Calculated properties

| Crystal | Space group | Functional | Remark | DOS within ~0.2 eV of E$_F$ [states/eV per atom] |
|---|---|---|---|---|
| AgNiPdSn | P3m1, trigonal | DFT (PBEsol) | doubtful | 0.634 |
| AlZr$_2$ | I4/mcm, tetragonal | DFT (PBEsol) | - | 1.091 |